Calculated properties

Within rev-vdW-DF2, an ordered monolayer of the amine C12H27N (R-NH2 → RNH2*, R = dodecyl) on bare monoclinic ZrO2(001) (3.73 molecules per nm², 1 per cell) is found to have a number of gauche bonds in the tails of 0 per cell, a mean number of bonds to the surface of 1 per molecule and a bond length from the molecule's N to the surface's Zr of 2.40 Å.